First-principles data

crystal & system & functional & remark & infrared band strength per cell for out-of-plane polarisation [km/mol] \\
\hline
α-cristobalite SiO2(101) with a single-silanol density of 4.9 nm⁻² & band of the Hf-O stretch of OH bonded to Hf (mixed with the Ti-O stretch of O bonded to C, Hf and Ti; Hf-O stretch of O bonded to Hf and Ti; 2 modes per cell) at the reacting site after the step Hf-O-H* + Ti(OMe)4 → Hf-O-Ti(OMe)3* + MeOH (earlier: HfCl4 binds at O-H and loses Cl as HCl, then H2O replaces the grafted group's Cl with OH, releasing HCl (three times)), slab model with a cell area of 1.6 nm² & r2SCAN+rVV10 & not checked against measurements; the product may have lower forms; less sure, as it couples to atoms that were held & 6.2 \\
β-Si3N4(0001) surface terminated with 6.0 NH2 and 6.0 NH per nm² & band of the scissor of NH2 bonded to Si (one mode per cell) at the reacting site before the step N-HfCl2(NH2)* + NH3 → N-HfCl(NH2)2* + HCl (earlier: HfCl4 binds at N-H and loses Cl as HCl, then NH3 replaces the grafted group's Cl with NH2, releasing HCl), slab model with a cell area of 1.5 nm² & rev-vdW-DF2 & not checked against measurements & 21 \\